Simulation summary

r2SCAN meta-GGA run on lithium strontium silicide (LiSr2Si3) (space group Fddd), (0 1 1) slab, outermost layer LiSi, subsurface 2 Sr finished: change in distance of the outermost Si atoms from the slab midplane on relaxation = -0.02 angstrom, change in distance of the outermost Li atoms from the slab midplane on relaxation = 0.11 angstrom
r2SCAN meta-GGA run on calcium germanide (Ca2Ge) (space group Pnma), (1 0 0) slab, outermost layer Ca, subsurface Ca and 2 Ge finished: change in distance of the outermost Ca atoms from the slab midplane on relaxation = -0.36 angstrom
r2SCAN+rVV10 run on Y2Se3 (space group Fddd), (010) surface, ending in Y2Se3 over Y2Se3 finished: change in distance of the outermost Y atoms from the slab midplane on relaxation = -0.12 angstrom
r2SCAN meta-GGA run on B2 CoFe, (1 1 0) slab, outermost layer CoFe, subsurface CoFe finished: change in distance of the outermost Fe atoms from the slab midplane on relaxation = 0.00 angstrom, change in distance of the outermost Co atoms from the slab midplane on relaxation = -0.10 angstrom
r2SCAN+rVV10 run on potassium silver selenide (KAgSe) (space group P4/nmm), (1 0 0) slab, outermost layer a half-occupied layer of KAgSe, subsurface KAgSe finished: change in distance of the outermost K atoms from the slab midplane on relaxation = 0.14 angstrom, change in distance of the outermost Ag atoms from the slab midplane on relaxation = -0.77 angstrom, change in distance of the outermost Se atoms from the slab midplane on relaxation = -0.06 angstrom
r2SCAN meta-GGA run on keatite (O2Si) (space group P43212), (1 0 0) slab, outermost layer O, subsurface Si and O finished: change in distance of the outermost O atoms from the slab midplane on relaxation = -0.09 angstrom
r2SCAN+rVV10 run on rubidium ytterbium sulfide (RbYbS2) (space group R-3m), (10-14) slab, outermost layer S, subsurface RbYb finished: change in distance of the outermost S atoms from the slab midplane on relaxation = 0.00 angstrom
r2SCAN meta-GGA run on perovskite O3RhTb, (0 0 1) slab, outermost layer 2 O, subsurface O finished: change in distance of the outermost O atoms from the slab midplane on relaxation = -0.14 angstrom
r2SCAN meta-GGA run on C14 Laves phase Fe2Nb, (10-10) slab, outermost layer Nb2Fe, subsurface 2 Fe finished: change in distance of the outermost Nb atoms from the slab midplane on relaxation = -0.19 angstrom, change in distance of the outermost Fe atoms from the slab midplane on relaxation = 0.08 angstrom
r2SCAN+U run on barium yttrium iron oxide (Ba2YFe3O8) (space group P4/mmm), (1 0 2) slab, outermost layer a half-occupied layer of FeO, subsurface Ba finished: change in distance of the outermost Fe atoms from the slab midplane on relaxation = -0.07 angstrom, change in distance of the outermost O atoms from the slab midplane on relaxation = 1.08 angstrom
r2SCAN+rVV10 run on barium hafnium sulfide (Ba2HfS4) (space group I4/mmm), (0 0 1) slab, outermost layer S, subsurface Ba finished: change in distance of the outermost S atoms from the slab midplane on relaxation = 0.02 angstrom
r2SCAN meta-GGA run on L12 AlZr3, (1 1 0) slab, outermost layer a half-occupied layer of ZrAl, subsurface 2 Zr finished: change in distance of the outermost Zr atoms from the slab midplane on relaxation = -0.15 angstrom, change in distance of the outermost Al atoms from the slab midplane on relaxation = -0.16 angstrom